Simulation summary

formula & symmetry & system & method & remark & WF [eV] & experiment \\
\hline
nickel gallium telluride (Ni$_3$GaTe$_2$) & - & two-dimensional structure & DFT (PBEsol) & - & 4.3 & - \\
hafnium niobium tungsten carbide (Hf$_2$NbWC$_4$) & C2/m & (010) surface, d$_{slab}$ = 7.9 Å & DFT (PBEsol) & - & 3.7 & - \\
Zr2CoSi2 & C2/m & (001) surface, 8.2 Å film & vdW-DF3-opt2 & - & 3.6 & - \\
Au-Ag-In compound AuAg$_3$In & R3m & (11$\bar{2}$0) surface, d$_{slab}$ = 10.4 Å & DFT-LDA & - & 4.4 & - \\
Hf$_2$Ti$_2$Se$_7$Te & - & neutral selenium monovacancy (site 3 of 7) in a sheet, 36-site supercell & DFT (PBEsol) & doubtful & 5.0 & - \\
Sc$_2$SbTe & P4/mmm & (110) surface, d$_{slab}$ = 8.7 Å & r2SCAN meta-GGA & - & 3.5 & - \\
Sc-Co compound ScCo$_2$ & P6$_3$/mmc & (10$\bar{1}$0) surface, d$_{slab}$ = 8.2 Å & HSE06 hybrid DFT & - & 3.5 & - \\
CoCu2Al2 & I4mm & (110) surface, 8.4 Å film & HISS & doubtful & 4.7 & - \\
Ni-Cu-Al compound NiCuAl$_4$ & P$\bar{3}$m1 & (10$\bar{1}$0) surface, d$_{slab}$ = 7.3 Å & r2SCAN meta-GGA & - & 4.3 & - \\
Ta-Au compound TaAu$_5$ & C2/m & (100) surface, d$_{slab}$ = 6.0 Å & HISS & - & 4.4 & - \\
Mg-In compound Mg$_2$In$_7$ & P$\bar{3}$1m & (10$\bar{1}$0) surface, d$_{slab}$ = 10.3 Å & DFT (PBEsol) & - & 3.7 & - \\
Sc-Ru-Co compound Sc$_4$Ru$_3$Co & I4/mmm & (100) surface, d$_{slab}$ = 11.1 Å & HSE06 hybrid DFT & - & 3.9 & - \\
CoNi2Zn & R-3m & (11-20) surface, 7.5 Å film & vdW-DF2 & - & 4.8 & - \\
vanadium oxide (V$_2$O$_3$) & C2/m & (100) surface, d$_{slab}$ = 5.0 Å & DFT (PBEsol) & - & 5.0 & V2O3 (R-3c): work function 4.9 eV (average for clean surface) \\
D0a NbPt$_3$ & - & (100) surface, d$_{slab}$ = 9.1 Å & r2SCAN+SOC & - & 5.1 & - \\
Ti3TaIn2 & P4/mmm & (110) surface, 9.3 Å film & rVV10 & - & 4.6 & - \\
Nb-Au compound NbAu & Cmme & (100) surface, d$_{slab}$ = 7.2 Å & HSEsol+SOC & - & 4.4 & - \\
copper indium antimonide (Cu$_2$In$_2$Sb) & C2/m & (100) surface, d$_{slab}$ = 12.8 Å & r2SCAN meta-GGA & - & 4.2 & - \\
La5AgIn4 & P4/mmm & (101) surface, 10.9 Å film & DFT (PBEsol) & - & 3.6 & - \\
La-In-Ga compound La$_4$InGa$_3$ & R$\bar{3}$m & (11$\bar{2}$0) surface, d$_{slab}$ = 13.3 Å & HSE12s & doubtful: the cell's symmetry or starting geometry may have kept it from a lower structure & 3.1 & - \\
Ti-V compound TiV$_2$ & P6$_3$/mmc & (10$\bar{1}$0) surface, d$_{slab}$ = 13.0 Å & SOGGA & - & 4.0 & - \\
Sc-Cu-Sn compound Sc$_2$Cu$_2$Sn & Cmmm & (110) surface, d$_{slab}$ = 15.8 Å & r2SCAN meta-GGA & - & 3.3 & - \\
Y$_3$AsS$_2$ & P$\bar{3}$m1 & (11$\bar{2}$0) surface, d$_{slab}$ = 5.9 Å & DFT-LDA & - & 3.3 & - \\
UAsTe & P4/nmm & (100) surface, 6.1 Å film & DFT-LDA & - & 3.9 & - \\
W-Ag compound W$_5$Ag$_3$ & Immm & (100) surface, d$_{slab}$ = 8.3 Å & r2SCAN meta-GGA & - & 4.1 & - \\
Cr-Ir compound CrIr$_4$ & I4/m & (001) surface, d$_{slab}$ = 3.8 Å & LDA+SOC & doubtful & 5.5 & - \\
Pt-Ni compound Pt$_5$Ni & - & slab model of the (010) surface, about 12 Å thick, with iridium in place of the outermost platinum & HSE06 hybrid DFT & - & 5.9 & - \\
iridium oxide (IrO$_2$) & P4$_2$/mnm & (100) surface, d$_{slab}$ = 9.0 Å & DFT-LDA & - & 6.6 & - \\
Ta-Ru-Co-Zn compound TaRuCoZn & F$\bar{4}$3m & (110) surface, d$_{slab}$ = 12.7 Å & DFT (PBEsol) & - & 4.7 & - \\
lanthanum rhodium germanide (La$_2$Rh$_3$Ge) & P6$_3$/mmc & (10$\bar{1}$0) surface, d$_{slab}$ = 14.6 Å & HISS & - & 2.9 & - \\
titanium iridium cobalt silicide (TiIrCoSi) & F$\bar{4}$3m & (110) surface, d$_{slab}$ = 8.3 Å & HSE12s & not the ground state; doubtful: this k-mesh is coarse for a metal & 4.3 & - \\
Hf-Pd-Zn compound HfPd$_6$Zn$_5$ & Cmmm & (010) surface, d$_{slab}$ = 18.1 Å & rev-vdW-DF2 & - & 4.5 & - \\